| Crystal | System | Method | Remark | Result |
|---|---|---|---|---|
| rutile TiO2 with 1 Mg for Ti and 2 Sb for Ti in 16 formula units | lowest arrangement found, stress-free, space group Fmm2, the ideal rutile cell's axes a ≤ b, single domain at 0 K and fixed strain | DFT-LDA | the same calculation in r2SCAN+rVV10 missed its lab check; the rutile cell can't hold a distortion that may lower it; functionals disagree on whether it's polar; undoped rutile TiO2 comes out much too soft | large-signal εr (E ∥ c, ±1 MV/cm) 215; induced polarization at 1 MV/cm in the stiffer direction along the c axis 18.03 μC cm⁻²; charged energy density at 1 MV/cm along c, in the less polarisable sense 6.90 J/cm³; electric polarisation induced by a 1 MV/cm field in the more polarisable sense of the c axis 19.94 μC cm⁻²; Wst at 1 MV/cm (field along the softer of ±c) 7.61 J/cm³ |
| rutile cell of 16 TiO2 formula units in which 2 In and 1 Mo occupy Ti sites | lowest-energy arrangement identified, unstressed, P1, a ≤ b in the ideal rutile setting, single-domain constant-strain response at 0 K | GGA-PBEsol | the same calculation in r2SCAN+rVV10 missed its lab check; the rutile cell can't hold a distortion that may lower it; undoped rutile TiO2 comes out much too soft | large-signal εr (E ∥ c, ±1 MV/cm) 195; induced polarization at 1 MV/cm in the stiffer direction along the c axis 16.22 μC cm⁻²; charged energy density at 1 MV/cm along c, in the less polarisable sense 7.74 J/cm³; electric polarisation induced by a 1 MV/cm field in the more polarisable sense of the c axis 18.15 μC cm⁻²; Wst at 1 MV/cm (field along the softer of ±c) 8.70 J/cm³ |
| perovskite SrZrO3 with 1 Nb for Zr and 1 N for O in 8 formula units | lowest arrangement found, stress-free, space group P1, pseudocubic axes a ≤ b ≤ c, single domain at 0 K and fixed strain | DFT-LDA | not checked against measurements; the cell is polar, so this may be a frozen ferroelectric's response | differential permittivity along a averaged over fields from −1 to +1 MV/cm 39.5; change in a-axis polarization from 0 to 1 MV/cm for the field polarity with the smaller response 3.40 μC cm⁻²; a-axis stored energy density U at 1 MV/cm for the stiffer polarity 1.69 J/cm³; P_ind at 1 MV/cm along the more polarizable of +a and −a 3.42 μC cm⁻²; capacitive energy density at an a-axis electric field of 1 MV/cm with the softer polarity 1.70 J/cm³ |